Calculated properties

- ML GeS (structure type: SnS), at +4% strain along the zigzag axis with the other axis held, in a form with the cell's two metals shifted opposite ways, on the polar form's lattice: r²SCAN+rVV10 (remark: not checked against measurements) E − E_polar 226.80 meV per 4-atom cell
- 1L-SnS (SnS-type), at -2% strain along the zigzag axis with the other axis held, in a form with no polar shift, on the polar form's lattice: r2SCAN (remark: not checked against measurements) E − E_polar 228.84 meV per 4-atom cell
- ML GeSe (structure type: SnS), at +4% strain along the armchair axis with the other axis held, in a form with the cell's two metals shifted opposite ways, on the polar form's lattice: PBEsol (remark: not checked against measurements) E − E_polar 90.45 meV per 4-atom cell
- ML SnSe (structure type: SnS), at -2% strain along the armchair axis with the other axis held, in a form with no polar shift, on the polar form's lattice: HSE06 on r²SCAN+rVV10 geometries (remark: not checked against measurements) E − E_polar 36.00 meV per 4-atom cell
- ML SnTe (structure type: SnS), in a form with no polar shift, on the polar form's lattice: r2SCAN (remark: not checked against measurements) E − E_polar 39.21 meV per 4-atom cell